Computed values

crystal, symmetry, system, method, "QP band gap Eg (G0W0 on r2SCAN+U, with SOC) [eV]", exchange splitting of the conduction band minimum from G0W0 on top of r2SCAN+U including spin-orbit coupling [eV]
ferberite (FeWO4), "P2/c, #13", start: r²SCAN+U, G₀W₀@r²SCAN+U with spin-orbit coupling, 1.63, 0.00